When beta-MnB (+2% biaxial strain in the (100) plane, other dimensions held) is calculated with r2SCAN+rVV10, the net magnetic moment μ is 1.05 μB/atom. In the lab, unstrained MnB (Pnma) shows a saturation moment per atom of 0.96 μB.

When Cd4HgS5 (R3m) is calculated with PET-OMat-S (machine-learned potential), the bulk modulus B is 53 GPa.

When AlMoMnW (F-43m) is calculated with GGA-PBEsol, the Debye temperature (elastic) is 402.8 K.

When TiWPtAl3 (Amm2) (-3% uniaxial strain along [010]) is calculated with r²SCAN (remark: without LO-TO splitting), the maximum zone-center phonon frequency (no LO-TO splitting) is 381 cm^-1.

We ran PET-OMat-S (machine-learned potential) on Ir2VW (P4/mmm) and found that its elastic stiffness constant C44 is 183.9 GPa, its ν_VRH is 0.269, its vL (polycrystal) is 5.245 km s⁻¹, its polycrystalline transverse sound velocity is 2.949 km s⁻¹ and its Debye temperature (elastic) is 400.0 K.

We ran SCAN+rVV10 on Al3NiPtCuZr3 (P-6) (remark: doubtful: the average over energy may be far from the value at the Fermi level itself, and can even change the other way) and found that its DOS near EF (about ±0.2 eV) is 0.488 states/eV per atom.

We ran HSE on Ga2In4P3Sb3 (Pmm2) and found that its E_form is -0.25 eV per atom.

When InGaAt6 (C2) is calculated with BEEF-vdW, the E_form is -0.55 eV per atom.

When ZnCdK2P2 (P-6m2) is calculated with PET-OMat-S (machine-learned potential), the E_form is -0.38 eV per atom.

When GaB2P3 (P3m1) is calculated with rev-vdW-DF2 (remark: doubtful: the gap is so narrow that the bands may be crossed or inverted), the computed band gap Eg is 0.08 eV.

When CaP3 (C2/m) (on the lattice of BaP3) is calculated with GGA-PBEsol, the computed band gap Eg is 0.55 eV.

We ran GGA-PBEsol on Sn6PtPdSr2 (Amm2) and found that its bulk modulus B is 68 GPa.